First-principles data

With DFT (PBEsol), we obtain for In6CdZn2Y3 (C2/m) (+2% axial strain along [010] at fixed cross-section) (remark: without LO-TO splitting) a highest phonon wavenumber at q = 0 (without LO–TO splitting) of 185 cm-1.